DFT results

Na<sub>3</sub>Be<sub>2</sub>ZnP<sub>3</sub> [Cmcm] was studied in the study of doping limits (r2SCAN, against HSE06's band edges), where its E<sub>pin</sub>(p-type) − E<sub>VBM</sub> equals -0.36 eV, its E<sub>CBM</sub> − E<sub>pin</sub> for n-type doping equals -0.12 eV and its higher of the two doping limits, each measured into the gap from its band edge equals -0.12 eV. Within the study of doping limits (r2SCAN+rVV10, against HSE06's band edges), RuBr2 [P-3m1] is found to have an E<sub>pin</sub>(p-type) − E<sub>VBM</sub> of -1.20 eV and an E<sub>CBM</sub> − E<sub>pin</sub> for n-type doping of 2.60 eV. Within the study of doping limits (r2SCAN+rVV10, against HSE06's band edges), B1 InN is found to have an E<sub>pin</sub>(p-type) − E<sub>VBM</sub> of 0.51 eV and an E<sub>CBM</sub> − E<sub>pin</sub> for n-type doping of -1.16 eV. SiP [Cmc2<sub>1</sub>] was studied in the study of doping limits (r2SCAN+rVV10, against HSE06's band edges), where its E<sub>pin</sub>(p-type) − E<sub>VBM</sub> equals -0.30 eV, its E<sub>CBM</sub> − E<sub>pin</sub> for n-type doping equals -0.49 eV and its higher of the two doping limits, each measured into the gap from its band edge equals -0.30 eV. Within the study of doping limits (r2SCAN, against HSE06's band edges), ordered Mg<sub>4.5</sub>Hg<sub>0.5</sub>Al<sub>2</sub>Se<sub>8</sub> [C2] is found to have an E<sub>pin</sub>(p-type) − E<sub>VBM</sub> of 1.10 eV, an E<sub>CBM</sub> − E<sub>pin</sub> for n-type doping of 0.99 eV and a doping limit (lesser of n-type and p-type) of 0.99 eV. CuInTe2 [I-42d] was studied in the study of doping limits (r2SCAN, against HSE06's band edges), where its E<sub>pin</sub>(p-type) − E<sub>VBM</sub> equals -0.31 eV and its E<sub>CBM</sub> − E<sub>pin</sub> for n-type doping equals 0.22 eV. Tl<sub>3</sub>NbS<sub>4</sub> [Fdd2] was studied in the study of doping limits (r2SCAN+rVV10, against HSE06's band edges), where its E<sub>pin</sub>(p-type) − E<sub>VBM</sub> equals 0.43 eV, its E<sub>CBM</sub> − E<sub>pin</sub> for n-type doping equals 0.81 eV and its doping limit (lesser of n-type and p-type) equals 0.43 eV. Within the study of doping limits (r2SCAN+rVV10, against HSE06's band edges), BaCaTe2 [R-3m] is found to have an E<sub>pin</sub>(p-type) − E<sub>VBM</sub> of -0.45 eV and an E<sub>CBM</sub> − E<sub>pin</sub> for n-type doping of -1.32 eV. NaInSeS [R3m] was studied in the study of doping limits (r2SCAN, against HSE06's band edges), where its E<sub>pin</sub>(p-type) − E<sub>VBM</sub> equals 0.33 eV, its E<sub>CBM</sub> − E<sub>pin</sub> for n-type doping equals 0.09 eV and its higher of the two doping limits, each measured into the gap from its band edge equals 0.33 eV. Within the study of doping limits (r2SCAN, against HSE06's band edges), Pb2SnO4 [P42/mbc] is found to have an E<sub>pin</sub>(p-type) − E<sub>VBM</sub> of 0.13 eV and an E<sub>CBM</sub> − E<sub>pin</sub> for n-type doping of -0.09 eV. ordered Mg<sub>0.2</sub>Cd<sub>0.8</sub>O [R-3m] was studied in the study of doping limits (r2SCAN+rVV10, against HSE06's band edges), where its E<sub>pin</sub>(p-type) − E<sub>VBM</sub> equals 0.51 eV and its E<sub>CBM</sub> − E<sub>pin</sub> for n-type doping equals -1.70 eV. Within the study of doping limits (r2SCAN, against HSE06's band edges), Zn<sub>2</sub>Mo<sub>3</sub>O<sub>8</sub> [P6<sub>3</sub>mc] is found to have an E<sub>pin</sub>(p-type) − E<sub>VBM</sub> of 0.66 eV and an E<sub>CBM</sub> − E<sub>pin</sub> for n-type doping of -0.14 eV.